Calculated properties

The etch step *TiCl + HCl(g) → *TiCl-Cl + H (on 1 O) (HCl splitting its H-Cl bond) on rutile TiO2(110) after chlorination to a terminal Cl density of 2.6/nm² and a bridging Cl density of 2.6/nm² (surface area of 1.15 nm² per cell) was studied in r2SCAN+rVV10 (remark: includes the strain of a crowded layer; sensitive to the slab's thickness; the saddle covers only a later part of the step), where its Ti-Cl separation at the saddle point (bond formed in the reaction) equals 2.68 Å, its r(Cl-H) at the TS, bond broken equals 1.37 Å and its lower limit of the imaginary vibrational frequency at the transition state equals 84 cm^-1.
Within r2SCAN+rVV10, the reaction TiCl2* → TiCl* + Cl* (further dissociation; following TiCl4 → TiCl3* + Cl* and then TiCl3* → TiCl2* + Cl*; the grafted Ti is bonded to four Ru of the surface) on clean (0001) surface of Ru (A = 1.01 nm² per surface cell) is found to have a d(Ti–Cl) at the TS (bond cleaved) of 3.34 Å and a lower limit of the transition-state imaginary frequency of 93 cm^-1.
Within r2SCAN+rVV10, the reaction TiCl4 → TiCl3* + Cl* on disordered RuO2/Ru(0001) with 3.8 OH nm⁻², a stand-in for ruthenium's native oxide (A = 1.57 nm² per cell) (remark: a structure isn't fully relaxed; its electronic state is in doubt; one patch of a glass that a learned potential made; the reference surface relaxed to a lower form) is found to have a dTS(Ti–Cl) of the bond cleaved in the reaction of 4.38 Å and a TS imaginary frequency (lower bound) of 133 cm^-1.